Computed values

PBEsol (partly with r2SCAN force constants) + T-matrix and Boltzmann transport run on diamond (C), tellurium substitutional, q = +1, 1 unpaired spin, defect density 1e20 cm⁻³, without phonon-carrier scattering (remark: the same calculation in r2SCAN missed its lab check on dopants that give free carriers; leaves out scattering by the defect's spin or reorientation; from a small supercell, whose images affect the defect strongly) finished: mean phonon-defect scattering rate from the force-constant change alone (4 THz) = 7.9 ns⁻¹, mean phonon-defect scattering rate from the force-constant change alone (6 THz) = 280 ns⁻¹, mean phonon-defect scattering rate from the force-constant change alone (8 THz) = 170 ns⁻¹, mean phonon-defect scattering rate from the force-constant change alone (12 THz) = 130 ns⁻¹, mean phonon-defect scattering rate from the force-constant change alone (16 THz) = 160 ns⁻¹, mean phonon-defect scattering rate from the force-constant change alone (24 THz) = 110 ns⁻¹